First-principles data

When the reaction [C5H7O2]* + AlMe2(OiPr) → Me* + [C5H7O2]AlMe(OiPr)* (AlMe2(OiPr) = isopropoxodimethylaluminium) at a full inhibitor layer of acetylacetone (enol) (bound by Hacac → C5H7O2* + ½ H2; 2.7 per nm²) on bare Cu(111) (1.48 nm² cell) is calculated with rev-vdW-DF2//r2SCAN+rVV10 (remark: not checked against measurements; from a constrained structure, not a true saddle), the transition-state energy (relative to the separated reactants) is -1.06 eV and the activation barrier (from the adsorbed state) is 0.06 eV. We ran transition-state theory on rev-vdW-DF2//r2SCAN+rVV10 on the reaction Mo(CO)3(cht·H)* + H2 → MoH(CO)3* + cht·H2 on amorphous SiO2 with 4.1 OH per nm², carrying the product of O-H* + Mo(cht)(CO)3 → O-Mo(CO)3(cht·H)* (lateral cell area 1.45 nm², under 10 Pa of gas) (remark: not checked against measurements; one patch of a glass that a learned potential made; the slab has a lower form) and found that its log10 of the net rate per site in s⁻¹, ignoring competing reactions (150 °C) is -10.6, its log10 of the net rate per site in s⁻¹, ignoring competing reactions (250 °C) is -8.1, its log10 of the net rate per site in s⁻¹, ignoring competing reactions (350 °C) is -6.5 and its log10 of the net rate per site in s⁻¹, ignoring competing reactions (450 °C) is -5.3. We ran DFT (r2SCAN) on Al (space group Fm-3m) (pure shear stress on the (111) plane in the [-1-12] direction) (remark: past the first instability in r2SCAN) and found that its shortest Al-Al distance (among the unstrained crystal's neighbours, at the highest stress) is 2.67 Å and its longest Al-Al distance (among the unstrained crystal's neighbours, at the highest stress) is 3.11 Å. We ran harmonic transition-state theory on r2SCAN+rVV10//rev-vdW-DF2 on the reaction Rh(EtCp)(chd)* → Rh(chd)* + (EtCp)* on Rh(211) (chd: 1,3-cyclohexadiene) (remark: the same calculation in rev-vdW-DF2 missed its lab check on barriers; DFT didn't follow the whole path; the saddle is mainly another motion than the bond's breaking; the slab's lower magnetic state isn't used) and found that its log10 of the forward rate constant in s⁻¹ (200 °C) is 11.5, its log10 of the forward rate constant in s⁻¹ (300 °C) is 11.8, its log10 of the forward rate constant in s⁻¹ (400 °C) is 12.0, its log10 of the backward rate constant in s⁻¹ (300 °C, per site at unit coverages) is -2.6 and its log10 of the reaction probability per collision from the gas (300 °C) is 0.0. When the H2O* + Cl* -> HCl* + OH* step on the Al-terminated Al3Ta(110) slab is calculated with harmonic transition-state theory on rev-vdW-DF2 (remark: this method missed its lab check on barriers), the log10 of the backward rate constant in s⁻¹ (300 °C, per site at unit coverages) is 11.6. When the second transition state in the aqueous oxidation of the Ge-Si bond of Ge(SiH3)2F-SiH3 (a cluster model of SiGe) by peracetic acid (3 further explicit waters, etchant at 1 mol/L, multistep oxidation; at this point: Ge-O forms, Ge-Si breaks, O-O breaks and H transfer) is calculated with ωB97M-V/SMD//B3LYP-D4, the Ge-Si Wiberg bond order (bond to the leaving group) is 0.73, the intrinsic atomic orbital charge on the central Ge is 0.26 e, the intrinsic atomic orbital charge on the leaving Si is 0.70 e and the Ge-O Wiberg bond order (forming bond) is 0.13. When an N atom (in a molecule with no bond to the surface; bonded to H and 2 C; donating an H bond to O) of intact adsorbed pyrrole on am-Al2O3 with a surface OH concentration of 7.2 per nm² (θ = 0.90 nm⁻²) is calculated with HSE06 ΔSCF on r2SCAN+rVV10 geometries (remark: not checked against measurements; one small patch, and a learned potential made the glass; the surface is metastable, as it has a lower form; a bond of the surface opens), the core-level N 1s binding-energy shift (relative to N bonded to H and 2 C in gaseous pyrrole) is -1.34 eV. We ran B3LYP-D4/C-PCM on the intermediate in the aqueous cleavage of the Si-O bond of Si(OCH3)2(CH2OC(O)(C(CH3)(=CH2)))-OCH3 by OH⁻ (3 further explicit waters, etchant at 1 mol/L, associative path; at this point: adduct) and found that its Si-O distance (bond to the leaving group) is 1.790 Å. We ran DFT (r2SCAN) on an In atom (bonded to 5 O; to 6 O without the defect; 2.35 Å from the defect) at an O vacancy (charge +2; the missing O was bonded to 2 In and 1 Ga; nearest metals In at 2.1 Å, In at 2.4 Å, Ga at 2.6 Å, Ga at 3.6 Å and In at 3.7 Å) in In-Ga-O in the amorphous phase (In:Ga at. ratio 1:1) (remark: not checked against measurements; a learned potential made the glass; includes a lasting rearrangement of the glass; without the cell's charged background, about 0.2 eV higher per unit of positive charge; with the core hole its sign may differ) and found that its initial-state In 1s binding-energy shift (relative to its element's mean in the defect-free film) is 0.01 eV and its initial-state In 1s binding-energy shift (relative to the same atom without the defect) is 0.52 eV. When gaseous SiH3(OH) (name: silanol) is calculated with ωB97M-V//ωB97X-D3(BJ) (remark: not checked against measurements), the vertical ionization energy is 11.46 eV and the adiabatic ionization energy is 10.83 eV. We ran DFT (r2SCAN) on an O atom (bonded to 1 Ga and 2 Zn; 3.22 Å from the defect) at interstitial H (charge +1; as a hydroxyl; nearest metals Ga at 2.4 Å, Ga at 2.6 Å, In at 2.8 Å, Zn at 3.1 Å and In at 3.3 Å) in amorphous oxide with a metal composition of In:Ga:Zn = 1:1:2 (remark: not checked against measurements; a learned potential made the glass; without the cell's charged background, about 0.2 eV higher per unit of positive charge; with the core hole its sign may differ) and found that its initial-state O 1s binding-energy shift (relative to its element's mean in the defect-free film) is -0.43 eV and its initial-state O 1s binding-energy shift (relative to the same atom without the defect) is 0.08 eV. We ran harmonic transition-state theory on r2SCAN+rVV10//rev-vdW-DF2 on the reaction Co(acac)* → Co(CH3C(O)CHC(CH2)O)* + H* on Co(0001) (acac: acetylacetonate) (remark: the same calculation in rev-vdW-DF2 missed its lab check on barriers) and found that its log10 of the forward rate constant in s⁻¹ (200 °C) is 9.8, its log10 of the forward rate constant in s⁻¹ (300 °C) is 10.4, its log10 of the forward rate constant in s⁻¹ (400 °C) is 10.8 and its log10 of the backward rate constant in s⁻¹ (300 °C, per site at unit coverages) is 5.8. When gaseous RhO(OH)2⁺ (triplet, cation of: dihydroxooxorhodium) is calculated with ωB97X-D3(BJ) (remark: a ground state's spin is unsure), the shortest Rh-O distance (center to ligand) is 1.667 Å, the longest Rh-O distance (center to ligand) is 1.800 Å, the smallest O-Rh-O angle is 119 degrees and the largest O-Rh-O angle is 120 degrees. When a Ga atom (bonded to 5 O at 1.87 to 2.09 Å) in Ga-Zn-O in the amorphous phase (Ga:Zn at. ratio 1:1) (pristine, quenched model 2) is calculated with r2SCAN with semicore states (remark: such values missed their lab check; a learned potential made the glass), the quadrupole coupling C_Q of ⁷¹Ga is -25.9 MHz. We ran transition-state theory on optB88-vdW//r2SCAN+rVV10 on the reaction Hf(OtBu)4 → Hf(OtBu)3* + OtBu* (Hf(OtBu)4 = tetrakis(tert-butoxo)hafnium) on amorphous HfO2 film surface with an areal OH density of 6.7/nm² (lateral cell area 2.39 nm², under 10 Pa of gas) (remark: r2SCAN+rVV10 missed its lab check on sticking probabilities; a higher saddle may lie on the way; an approximate top, which may be no true saddle; one patch of a glass that a learned potential made; with estimated vibrations) and found that its log10 of the rate constant of the reaction from the adsorbed state in s⁻¹ (250 °C) is 3.6. We ran DFT (r2SCAN) on a Zn atom (bonded to 4 O; 3.22 Å from the defect) at interstitial H (charge -1; as a hydroxyl; nearest metals Ga at 2.5 Å, Ga at 2.7 Å, In at 2.8 Å, Ga at 3.2 Å and Zn at 3.2 Å) in InGaZnO4 in the amorphous state (remark: not checked against measurements; a learned potential made the glass; it may ionize in a larger cell; metals trap two of the electrons, and in HSE06 such forms are almost never as stable as charge +1; includes a lasting rearrangement of the glass; without the cell's charged background, about 0.2 eV higher per unit of positive charge; with the core hole its sign may differ) and found that its initial-state Zn 1s binding-energy shift (relative to its element's mean in the defect-free film) is 0.55 eV and its initial-state Zn 1s binding-energy shift (relative to the same atom without the defect) is 0.20 eV. We ran DFT-PBEsol on Al-Ta co-doped m-Hf0.5Zr0.5O2 (P21/c), 12.5 cat% Al and 12.5 cat% Ta (fully relaxed, single Hf12Zr12Al4Ta4O64 SQS) and found that its mean static permittivity (at fixed strain) is 20.2, its lowest principal static permittivity (at fixed strain) is 16.9, its middle principal static permittivity (at fixed strain) is 21.0 and its highest principal static permittivity (at fixed strain) is 22.7. When Zn on Cu's site in Cu2O (space group Pn-3m) (charge +1, atom: O with 1 Zn at 1.85 Å and 3 Cu at 1.85 Å, 1.9 Å from the defect) is calculated with DFT (r2SCAN), the Bader charge of O (ground state) is -1.12 e and the change in the Bader charge of O (from the perfect crystal) is -0.02 e. When an O vacancy with added N near the interface of amorphous HfO2 on amorphous InGaZn4O7 (0.6 Å into the amorphous InGaZn4O7 from interface 1) is calculated with HISS (remark: one site in one model; not checked against measurements), the binding energy (positive if bound) relative to a free N atom (charge +1 before and after) is 3.90 eV and the binding energy (positive if bound) relative to a free N atom (charge 0 before and after) is 4.90 eV. When an isolated Mo adatom on Ta(110) with 25% Co in the top layer is calculated with DFT-PBEsol (remark: the same calculation in r2SCAN+rVV10 missed its lab check on metal adatoms; the added element's arrangement is assumed; one such structure, met by chance), the adsorption energy from the free atom, once it has entered or rearranged the surface is -6.252 eV. When Be and Sn co-doped wurtzite GaN (16.7% and 16.7% of cation sites, respectively) (zero pressure, one Ga32Be8Sn8N48 SQS, single-domain state) is calculated with hybrid DFT (HSE06) (remark: not checked against measurements), the elastic constant C11 is 338 GPa, the elastic constant C12 is 122 GPa, the elastic constant C13 is 95 GPa, the elastic constant C33 is 357 GPa and the elastic constant C44 is 94 GPa. When an O atom (bonded to 3 In and 1 Zn at 1.95 to 2.38 Å) in amorphous oxide with a metal composition of In:Ga:Zn = 10:1:1 (pristine, quenched model 4) is calculated with HSE06 on r2SCAN geometries (remark: such values missed their lab check; a learned potential made the glass), the quadrupole coupling C_Q of ¹⁷O is 2.63 MHz. We ran DFT (r2SCAN) on an O atom (neighbours Ga at 2.04 Å (which has 5 O), In at 2.06 Å (6 O), In at 2.15 Å (6 O), In at 2.27 Å (5 O); 2.95 Å from the defect) at an O vacancy (charge +1; the missing O was bonded to 2 In and 2 Ga; nearest metals In at 2.1 Å, Ga at 2.3 Å, In at 2.3 Å, Ga at 2.4 Å and In at 3.0 Å) in amorphous oxide with a metal composition of In:Ga:Zn = 3:2:1 (remark: not checked against measurements; a learned potential made the glass; it may ionize in a larger cell; this form is never the stable one in HSE06) and found that its isotropic ¹⁷O hyperfine coupling is -57.1 MHz, its principal ¹⁷O hyperfine value (smallest in size) is -52.0 MHz, its principal ¹⁷O hyperfine value (middle in size) is -52.5 MHz and its principal ¹⁷O hyperfine value (largest in size) is -66.8 MHz. We ran DFT (r2SCAN) on interstitial Co at the Frank partial of interstitial type in Si (space group Fd-3m) (Burgers vector 1/3⟨111⟩, line along ⟨110⟩, fault plane (111), core structure: 5/7 ring, with every atom fourfold, one defect per 15.4 Å of line) (remark: not checked against measurements) and found that its transition level above the bulk valence band (+1/0, in the bulk) is 0.55 eV.